Calculated properties

V2Mn2FeAl (space group Cmcm, orthorhombic) was studied in DFT (r2SCAN) (remark: doubtful: it includes the strain energy of another functional's geometry), where its ΔH_f equals 0.0 eV per atom.

Within SevenNet-0 (machine-learned potential), AgCuHgSnSe4 (space group Aem2, orthorhombic) is found to have a ΔH_f of -0.2 eV per atom.

Sn3Si (space group I-42d, tetragonal) was studied in hybrid DFT (HSE06) (remark: doubtful: it includes the strain energy of another functional's geometry), where its ΔH_f equals 0.3 eV per atom.

Within DFT (r2SCAN), Pd2CuSn (space group P4/mmm, tetragonal) is found to have a ΔH_f of -0.3 eV per atom.

Within MACE-MPA-0 (machine-learned potential), ScPt2Pb (space group Cmcm) is found to have a ΔH_f of -0.8 eV per atom.

Na4AuH3 (space group Fmmm) was studied in MS0 (remark: doubtful: it includes the strain energy of another functional's geometry), where its ΔH_f equals -0.2 eV per atom.

A nanosheet of CdBr2 was studied in DFT (r2SCAN), where its ΔH_f equals -1.2 eV per atom.

Li2ZnSi (space group F-43m, cubic) was studied in vdW-DF-cx, where its ΔH_f equals -0.3 eV per atom.

Within DFT (LDA), TaNbC2 (space group P-6m2, hexagonal) is found to have a ΔH_f of -0.6 eV per atom.

Ti2Ta2Se7Te (space group Pm) was studied in DFT (LDA) (remark: doubtful: it includes the strain energy of another functional's geometry), where its ΔH_f equals -0.9 eV per atom.

Within BEEF-vdW, Pd3Sn (space group Fm-3m, cubic) is found to have a ΔH_f of -0.5 eV per atom.

TiVSi (space group P4/nmm, tetragonal) was studied in SevenNet-0 (machine-learned potential), where its ΔH_f equals -0.7 eV per atom.